DFT results

At the DFT-PBEsol level, GaCu2Fe (space group P4/mmm) shows a formation enthalpy of -0.06 eV atom⁻¹.

According to DFT-HSE06, In2CuSnNi2 (space group P-6m2) has a lowest zone-centre optic mode frequency (negative when imaginary) of -92.97 1/cm.